DFT results

Crystal & Symmetry & Case & Method & Remark & Effective mass of electrons [m₀] \\
\hline
C$_{12}$H$_4$Cl$_4$S$_4$ & No. 14 & at p = 1 GPa & rVV10 & doubtful & 5.34 \\